Computed values

According to r2SCAN+rVV10, C$_6$H$_{17}$AsN$_2$O$_5$ (space group P$\bar{1}$) has a convex hull distance ΔE$_{hull}$ of 143 meV atom⁻¹, a cohesive energy E$_c$ of 4.12 eV atom⁻¹ and a ρ of 1.82 g/cm³.
According to DFT-r2SCAN, Ca$_2$Pd$_2$Sn (space group Fdd2) has a D(E$_F$) with spin-orbit interaction of 0.21 per eV per atom.
According to DFT-r2SCAN, YbPtAl (space group Pnma) has an Yb 5d projected DOS at the Fermi level (states/eV per Yb atom) of 0.48, an Yb 4f projected DOS at the Fermi level (states/eV per Yb atom) of 1.36, a Pt 5d projected DOS at the Fermi level (states/eV per Pt atom) of 0.22 and an Al 3p projected DOS at the Fermi level (states/eV per Al atom) of 0.53.
At the r2SCAN+U level, V$_3$O$_3$(PO$_4$) (space group R3m) shows a modulus of rigidity of 44.5 GPa, a modulus of elasticity of 122 GPa, a Poisson's ratio ν of 0.37, a ρ of 3.82 g/cm³, a bulk modulus −V(∂P/∂V) of 152 GPa and a universal elastic anisotropy index of 1.8.
According to DFT-r2SCAN, YMgPt$_2$Ga$_2$ (space group P$\bar{3}$m1) has an electric field gradient V$_{zz}$ at Y of -2.92 ×10²¹ V/m², an EFG asymmetry parameter η at the Y site of 0.00, an electric field gradient V$_{zz}$ at Mg of 0.09 ×10²¹ V/m², an EFG asymmetry parameter η at the Mg site of 0.00, an unsigned quadrupole coupling constant (QCC) of Mg of 0.428 MHz and a maximum magnesium nuclear quadrupole resonance (NQR) frequency of 0.128 MHz.
At the DFT-HSE06 level, BaCu$_{10}$P$_4$ (space group C2/m) shows a computed energy band gap of 0.0 eV.
According to DFT-r2SCAN, Nb$_5$Pt$_4$Au (space group P4/mmm) has a ρ × λ (worst axis) of 14.9 ×10⁻¹⁶ Ω m².
According to r2SCAN+rVV10, C$_{14}$H$_6$K$_2$O$_{18}$Tb$_2$ (space group P$\bar{1}$) has a first-neighbor distance r(H–O) of 0.98 Å, a first-neighbor distance r(H–C) of 1.09 Å, a first-neighbor distance r(C–O) of 1.25 Å, a nearest-neighbour C–C distance of 1.39 Å, a first-neighbor distance r(Tb–O) of 2.33 Å and a first-neighbor distance r(K–O) of 2.70 Å.